When [Fe(H₃SiO₄)(H₂O)₅]²⁺ in aqueous solution (octahedral, sextet, ligand bound by 1 O, protonated at O ×3; ligand, in any protonation state: silicate) is calculated with ωB97M-V/SMD//B3LYP-D4 with no outer waters, the Fe-O(ligand) bond order (Wiberg) is 0.60, the WBI_min(Fe–OH2) is 0.20 and the highest WBI among the Fe–H2O bonds is 0.23.